First-principles data

crystal, case, theory, remark, "infrared intensity (per cell, field normal to the surface) [km/mol]"
amorphous SiO2 with 4.1 OH/nm², "band of the antisymmetric C-H stretch of CH3 bonded to N (the lower in wavenumber of 2 such; 4 modes per cell) at the reacting site before the step O-H* + O-Hf(C5H5)(NMe2)2* → (O)2Hf(C5H5)(NMe2)* + HNMe2 (earlier: HfCp(NMe2)3 binds at O-H and loses NMe2 as HNMe2), simulation cell of 1.5 nm²", r2SCAN+rVV10, "not checked against measurements; one small patch, and a learned potential made the glass", 65
Si(100)-(2×1) surface made up of H–Si–Si–OH dimers with all OH groups on one side of the row, "band of the rock of CH3 bonded to Si (mixed with the antisymmetric Si-C stretch of CH3 bonded to Si; the 2nd highest in wavenumber of 3 such; 2 modes per cell) at the reacting site after the step O-H* + SiMe3(NMe2) → O-SiMe3* + HNMe2, simulation cell of 1.2 nm²", PBEsol, not checked against measurements; the product may have lower forms, 0.5